First-principles data

Formula	Space group	Case	experiment	Functional	Remark	Result
Pd2NiSi4	C2/m	-0.8% uniaxial strain along [100]	-	PBEsol+DMFT	-	maximum long-time d-shell magnetic moment in the paramagnetic phase 0.016 μB; maximum short-time (τ = 0) d-shell moment 0.971 μB; quasiparticle mass renormalization 1.040
CoMn3	P4/nmm	-	-	PBEsol	doubtful	N(E) within ~0.2 eV of E_F 1.366 states/eV per atom; spin polarization near E_F -13.95 %; highest spin moment of any atom 0.706 μB; E_MAE (easy axis > 0) 0.022 meV/atom; magnetocrystalline anisotropy energy density (positive for an easy axis) 0.338 MJ/m³; M_orb for the most magnetic atomic species 0.007 μB
Cs2KVBr6	Fm-3m	spins alternating (001) planes	-	HSE06	-	net spin moment 0.0 μB per atom
Ru3GaGe2	P6/mmm	-	-	PBEsol	-	G_Hill 50.35 GPa; aggregate Young's modulus Y (VRH) 138.5 GPa; elastic constant C11 239.3 GPa; elastic constant C12 195.6 GPa; elastic constant C13 118.9 GPa; elastic constant C33 315.3 GPa
In2MnHf2S6	C2/m	-	-	HLE16	-	net spin moment 0.5 μB per atom
In3TiSn2O6	C2/m	C2/m order with 56% unlike pairs	-	r2SCAN	-	N(E) within ~0.4 eV of E_F 0.161 states/eV per atom; relative energy taking the C2/m atomic ordering with 67% unlike-species pairs as zero -22.56 meV/atom
SbPS2Se2	P1	-	-	PBEsol	doubtful	static k value 22
Au2Ge	Fm-3m	-	-	OFR2	-	ΔE_f 0.1 eV/atom
Zn4SbP3I4	Cm	-	-	PET-OMAD-S+D3(BJ) (machine-learned potential)	-	ΔE_f -0.4 eV/atom
Ga4SiC4	P6_3mc	+0.75% biaxial strain in the (0001) plane	-	r2SCAN	doubtful: two programs disagree under PBEsol	E_strain 1.900 meV/atom
CdZn6Se7	R3m	-	-	PBEsol	-	lowest optical-branch frequency at the BZ center (negative for an imaginary mode) 25.35 cm^-1
YAg2Ga2	I4/mmm	at 10 GPa	-	r2SCAN	-	length of lattice vector a 4.126 angstrom; c-axis length 10.50 angstrom; density 8.248 g/cm3; mean nearest-neighbour (NN) spacing 2.566 angstrom; minimum first-shell distance around Ag 2.533 angstrom; maximum first-shell bond length around silver 2.533 angstrom
InAlSe2	I-42d	at 2 GPa	-	r2SCAN	-	calculated band-gap energy 1.4 eV
Pb2Sn2CdS5	R3m	-	-	HSE06	-	calculated direct band gap 0.493 eV
BaSbO3	C2/m	-	-	HSE06	-	length of lattice vector a 10.36 angstrom; lattice constant b 5.978 angstrom; c-axis length 6.002 angstrom; density 6.728 g/cm3; mean nearest-neighbour (NN) spacing 2.185 angstrom; lattice parameter β (conventional cell) 125.3 deg
Co2AlSi2	P-3m1	-1% biaxial strain in the (0001) plane	-	r2SCAN	-	length of lattice vector a 3.852 angstrom; c-axis length 4.608 angstrom; density 5.636 g/cm3; mean nearest-neighbour (NN) spacing 2.270 angstrom; minimum first-shell distance around Al 2.348 angstrom; maximum first-shell bond length around aluminum 2.348 angstrom
Sc5Ga3N8	P2/m	-	-	HSE06	-	calculated band-gap energy 2.2 eV
MnNi5Pd2	I4/mmm	-	-	r2SCAN	-	N(E) within ~0.2 eV of E_F 0.809 states/eV per atom; spin polarization near E_F -58.77 %; highest spin moment of any atom 3.603 μB
Ag2MoBr6	R-3	-	-	vdW-DF-C09	-	net spin moment 0.2 μB per atom
PdRu7Ge4	P-3m1	-	-	HSE06	-	N(E) within ~0.4 eV of E_F 0.308 states/eV per atom; spin polarization near E_F 26.57 %; highest spin moment of any atom 2.112 μB
Sc2SbTe	R-3m	-	-	LDA	-	elastic constant C13 56.96 GPa; elastic constant C33 107.8 GPa; elastic constant C44 61.63 GPa; Poisson's ratio (Hill) 0.265; polycrystalline longitudinal elastic wave velocity v_l 4.705 km s⁻¹; polycrystalline transverse sound velocity 2.659 km s⁻¹
Na2CdSTe	P3m1	-	-	B3PW91	-	calculated band-gap energy 2.5 eV
La4SiGe3	Cm	-	-	r2SCAN	-	average of the 15 shortest interatomic distances from the La site 3.617 angstrom
pyrite-type PtO2	-	-2.4% biaxial strain in the (111) plane	-	PBEsol	-	V/N 10 Å³/atom
LaLuO3	P3m1	+1.6% biaxial strain in the (11-20) plane, other dimensions held	unstrained LaLuO3 (perovskite, Pnma): optical gap = 5.6 eV	vdW-DF-C09	-	calculated band-gap energy 3.9 eV
Ba3V2O7	I4/mmm	no spin	-	PBEsol	-	V/N 13 Å³/atom
In5Al2Sb7	I-4m2	-	-	r2SCAN	-	average electron effective mass 0.03 m_e
Cu4Pd3Sn3	P3m1	-	-	MACE-MPA-0 (machine-learned potential)	-	ΔE_f 0.0 eV/atom
FePd2Ni	P2/m	-	-	EAM (force field)	-	V/N 13 Å³/atom
MgSc2SnO6	R3	-	-	LDA	-	V/N 11 Å³/atom
Ga3SiCP2N	Pm	-	-	r2SCAN	-	length of lattice vector a 5.773 angstrom; lattice constant b 3.415 angstrom; c-axis length 6.093 angstrom; density 4.496 g/cm3; mean nearest-neighbour (NN) spacing 2.045 angstrom; lattice parameter β (conventional cell) 90.07 deg
InGa4As3P2	R3m	-	-	PET-OMat-S (machine-learned potential)	-	V/N 24 Å³/atom